formula & symmetry & method & heat of formation [eV atom⁻¹] \\
\hline
Na2AcLuTe4 & P2/m & MACE-MPA-0+D3(BJ) (machine-learned potential) & -1.26 \\